crystal, case, functional, remark, log10 of the pseudo-first-order rate constant in s⁻¹ at 100 Pa of co-reactant and 200 °C, log10 of the pseudo-first-order rate constant in s⁻¹ at 100 Pa of co-reactant and 300 °C, log10 of the pseudo-first-order rate constant in s⁻¹ at 100 Pa of co-reactant and 400 °C
gas-phase reaction Ge(NEt2)4 + HF → GeF(NEt2)3 + HNEt2, -, transition-state theory on ωB97M(2)//PBE0-D3(BJ), not checked against measurements; the reactants first form a complex; the barrier from the reactants' complex may be much higher, 1.5, 1.5, 1.6
gas-phase reaction Mo(acac)3 + H2 → MoH(acac)2 + Hacac, acac: acetylacetonato, transition-state theory on r2SCAN-D4//PBE0-D3(BJ), not checked against measurements; the saddle lies below the separated products; oxidative addition wasn't searched, -9.8, -7.3, -5.5
gas-phase reaction AlEt2Cl + H2O → AlEt2(OH) + HCl, -, transition-state theory on CCSD(T)//ωB97M-V, not checked against measurements; the saddle lies below the separated products; the reactants first form a complex; the barrier from the reactants' complex may be much higher, 2.1, 2.2, 2.3
gas-phase reaction Al(OtBu)3 + NH3 → Al(NH2)(OtBu)2 + tBuOH, -, transition-state theory on r2SCAN-D4//PBE0-D3(BJ), not checked against measurements; the saddle lies below the separated products; the reactants first form a complex; the barrier from the reactants' complex may be much higher, 3.8, 4.9, 5.6
gas-phase reaction Pt(MeCp)Me3 + NH3 → PtMe3(NH2) + MeCpH, -, transition-state theory on ωB97M-V//PBE0-D3(BJ), not checked against measurements; the saddle lies below the separated products; the barrier from the reactants' complex may be much higher, -12.1, -9.6, -7.9
gas-phase reaction Sb(NMe2)3 + H2O → Sb(NMe2)2(OH) + HNMe2, -, transition-state theory on CCSD(T)//PBE0-D3(BJ), not checked against measurements; the barrier from the reactants' complex may be much higher, -0.6, -0.1, 0.3
gas-phase reaction NbF5 + H2 → NbHF4 + HF, -, transition-state theory on r2SCAN-D4//PBE0-D3(BJ), not checked against measurements; the saddle lies below the separated products, -11.4, -8.7, -6.8
gas-phase reaction HfCp2Cl2 + H2O → HfCp2Cl(OH) + HCl, -, transition-state theory on PBE0-D3(BJ), not checked against measurements; the saddle lies below the separated products; the barrier from the reactants' complex may be much higher, -1.0, -0.5, -0.1
gas-phase reaction VO(OiPr)3 + HF → VOF(OiPr)2 + iPrOH, -, transition-state theory on ωB97M(2)//PBE0-D3(BJ), not checked against measurements; the barrier from the reactants' complex may be much higher, 2.3, 2.4, 2.5
gas-phase reaction TiCl4 + H2S → TiCl3(SH) + HCl, -, transition-state theory on ωB97M-V//PBE0-D3(BJ), not checked against measurements; the barrier from the reactants' complex may be much higher, -7.2, -5.3, -4.0
gas-phase reaction GaMe3 + NH3 → GaMe2(NH2) + CH4, -, transition-state theory on ωB97M-V//PBE0-D3(BJ), not checked against measurements; the barrier from the reactants' complex may be much higher, -5.8, -4.3, -3.2
gas-phase reaction Ir(EtCp)(cod) + H2O → Ir(OH)(cod) + EtCpH, "cod: 1,5-cyclooctadiene", transition-state theory on ωB97M-V//PBE0-D3(BJ), not checked against measurements; the saddle lies below the separated products; the barrier from the reactants' complex may be much higher, -14.6, -10.3, -8.3
the gas-phase reaction Ir(hfac)(cod) + H2 → IrH(cod) + Hhfac, "cod: 1,5-cyclooctadiene, hfac: hexafluoroacetylacetonato", transition-state theory on ωB97M-V//PBE0-D3(BJ), not checked against measurements; the saddle lies below the separated products; oxidative addition wasn't searched, -11.5, -7.5, -4.7
the gas-phase reaction SnMe4 + HF → SnMe3F + CH4, -, transition-state theory on CCSD(T)//PBE0-D3(BJ), not checked against measurements; the barrier from the reactants' complex may be much higher, -7.6, -5.6, -4.2
the gas-phase reaction HfCp2Cl2 + HF → HfCp2FCl + HCl, -, transition-state theory on PBE0-D3(BJ), not checked against measurements; the barrier from the reactants' complex may be much higher, -0.2, 0.2, 0.5
gas-phase reaction SiHCl3 + HF → SiFCl3 + H2, -, transition-state theory on CCSD(T)//PBE0-D3(BJ), not checked against measurements; the barrier from the reactants' complex may be much higher, -13.8, -10.8, -8.7
the gas-phase reaction B(NEt2)3 + HF → BF(NEt2)2 + HNEt2, -, transition-state theory on ωB97M(2)//PBE0-D3(BJ), not checked against measurements; the barrier from the reactants' complex may be much higher, -1.7, -0.9, -0.3
gas-phase reaction VOCl3 + HF → VOFCl2 + HCl, -, transition-state theory on PBE0-D3(BJ), not checked against measurements; the barrier from the reactants' complex may be much higher, -1.9, -1.0, -0.4
gas-phase reaction Si(OtBu)4 + NH3 → Si(NH2)(OtBu)3 + tBuOH, -, transition-state theory on PBE0-D3(BJ), not checked against measurements; the barrier from the reactants' complex may be much higher, -15.2, -12.1, -9.9
gas-phase reaction HfCp2Cl2 + H2O → HfCpCl2(OH) + CpH, -, transition-state theory on ωB97M(2)//PBE0-D3(BJ), not checked against measurements; the barrier from the reactants' complex may be much higher, -8.1, -6.2, -4.9
gas-phase reaction Ti(OEt)4 + H2O → Ti(OH)(OEt)3 + EtOH, -, transition-state theory on r2SCAN-D4//PBE0-D3(BJ), not checked against measurements; the saddle lies below the separated products; the barrier from the reactants' complex may be much higher, 1.1, 1.2, 1.3
gas-phase reaction InCl3 + H2S → InCl2(SH) + HCl, -, transition-state theory on PBE0-D3(BJ), not checked against measurements; the saddle lies below the separated products; the barrier from the reactants' complex may be much higher, 4.1, 3.9, 3.7
gas-phase reaction CoCp(chd) + NH3 → Co(NH2)(chd) + CpH, "chd: 1,3-cyclohexadiene", transition-state theory on PBE0-D3(BJ), not checked against measurements; the products need a change of spin; the barrier from the reactants' complex may be much higher, -17.3, -13.8, -11.3
gas-phase reaction AlMeCl2 + H2O → AlMeCl(OH) + HCl, -, transition-state theory on ωB97M(2)//ωB97M-V, not checked against measurements; the saddle lies below the separated products; the reactants first form a complex; the barrier from the reactants' complex may be much higher, 3.0, 2.9, 2.9